| Formula | Space group | Case | Functional | Remark | Stored defect energy after relaxation [eV] |
|---|---|---|---|---|---|
| aluminum fluoride (AlF<sub>3</sub>) | - | F knock-on, α-AlF3 structure, bonded to 2 Al, 176-atom cell at 0 K, kicked about 3° off [-1010], 78° from pointing at a bonded neighbour, on a line that passes 0.2 Å from the F atom 3.4 Å ahead, one trajectory after a recoil of 20.6 eV | RPBE on r2SCAN geometries | not checked against measurements | 5.56 |
| gallium nitride (GaN) | P6<sub>3</sub>mc | N knock-on, wurtzite structure, bonded to 4 Ga, 192-atom cell at 0 K, kicked along [0.11 0.08 -0.19 -1], 10° from pointing at a bonded neighbour, on a line that passes 0.3 Å from the Ga atom 1.9 Å ahead, one trajectory after a recoil of 32.6 eV | r2SCAN | not checked against measurements | 8.18 |
| silicon nitride (Si<sub>3</sub>N<sub>4</sub>) | - | N knock-on, β-Si3N4 structure, on a threefold axis, bonded to 3 Si, 182-atom cell at 0 K, kicked about 3° off the line of one of its bonds, towards that neighbour, 3° from pointing at a bonded neighbour, 87° from the c axis, on a line that passes 0.1 Å from the Si atom 1.7 Å ahead, one trajectory after a recoil of 51.4 eV | HSE06 on r2SCAN geometries | not checked against measurements | 6.08 |
| boron nitride (BN) | - | B knock-on, hexagonal BN structure, bonded to 3 N, 192-atom cell at 0 K, at r2SCAN+rVV10's lattice, kicked along [-0.46 -0.54 1 -0.4], 46° from pointing at a bonded neighbour, on a line that passes 1.0 Å from the N atom 1.0 Å ahead, one trajectory after a recoil of 24.8 eV | PBEsol on r2SCAN geometries | not checked against measurements | 11.99 |
| aluminum arsenide (AlAs) | F-43m | Al knock-on, bonded to 4 As, 144-atom cell at 0 K, kicked along [0.34 0.92 -1], 49° from pointing at a bonded neighbour, on a line that passes 1.0 Å from the Al atom 3.9 Å ahead, one trajectory after a recoil of 9.95 eV | r2SCAN | not checked against measurements | 5.43 |
| disilicon dinitride oxide (Si<sub>2</sub>N<sub>2</sub>O) | - | O knock-on, sinoite structure, axes c < b < a, bonded to 2 Si, 200-atom cell at 0 K, kicked along [-0.39 1 -0.21], 48° from pointing at a bonded neighbour, on a line that passes 0.6 Å from the N atom 2.6 Å ahead, one trajectory after a recoil of 22.6 eV | HSE06 on r2SCAN geometries | not checked against measurements | 9.33 |